hybrid DFT (HSE06) gives Mg(In)–Mo(In) in cubic In2O3 (charge +1, spin 1/2, on the In site with 6 O at a mean 2.18 Å and the In site with 6 O at a mean 2.19 Å, about C1 symmetry, nucleus: In with 6 O at 2.12 to 2.29 Å, 3.34 Å from the atom with the most spin) (remark: the isotropic part lacks core polarization) a principal ¹¹⁵In hyperfine coupling constant of smallest magnitude of 230 MHz, a ¹¹⁵In A-tensor principal component (middle in magnitude) of 231 MHz and a largest-magnitude principal value of the ¹¹⁵In hyperfine tensor of 247 MHz.